Calculated properties

Compound; Symmetry; System; Theory; Result
Zn2SnO4; P4122; interstitial Cl; DD-RSH-CAM; "shortest Cl–O bond length, q = +3 1.54 angstrom; shortest Cl–O bond length, q = +1 1.64 angstrom; shortest Cl–Zn bond length, q = -1 2.24 angstrom"
SiHCl3 + HI → SiCl3I + H2 (gas-phase protonolysis); -; -; ωB97X-D3(BJ); "S(products) − S(reactants) at 298 K and 1 bar -27.7 J/(mol K); ΣZPE(products) − ΣZPE(reactants) -8.1 kJ mol⁻¹"